Computed values

[r2SCAN+U] KBaFeO3 in No. 64: mean K on-site force constant = 33 N/m, mean Ba on-site force constant = 102 N/m, mean Fe on-site force constant = 362 N/m, mean O on-site force constant = 151 N/m
[r²SCAN] Ba(SCN)2 in No. 15: mean Ba on-site force constant = 77 N/m, mean C on-site force constant = 750 N/m, mean N on-site force constant = 577 N/m, mean S on-site force constant = 221 N/m
[r2SCAN+rVV10] CuSb2F12 in No. 2: mean Cu on-site force constant = 212 N/m, mean Sb on-site force constant = 785 N/m, mean F on-site force constant = 167 N/m
[r2SCAN+U] MgMnVF6 in No. 102: mean Mg on-site force constant = 187 N/m, mean Mn on-site force constant = 169 N/m, mean V on-site force constant = 253 N/m, mean F on-site force constant = 114 N/m
[r2SCAN+rVV10] CsSmZnTe3 in No. 63: mean Cs on-site force constant = 26 N/m, mean Sm on-site force constant = 97 N/m, mean Zn on-site force constant = 69 N/m, mean Te on-site force constant = 84 N/m
[r2SCAN+rVV10] La3Au3Sb4 in No. 220: mean La on-site force constant = 102 N/m, mean Au on-site force constant = 87 N/m, mean Sb on-site force constant = 101 N/m
[r²SCAN] Sr2Nb2O7 in No. 12: mean Sr on-site force constant = 135 N/m, mean Nb on-site force constant = 676 N/m, mean O on-site force constant = 216 N/m
[r²SCAN] Ca(SCN)2 in No. 15: mean Ca on-site force constant = 72 N/m, mean C on-site force constant = 754 N/m, mean N on-site force constant = 580 N/m, mean S on-site force constant = 234 N/m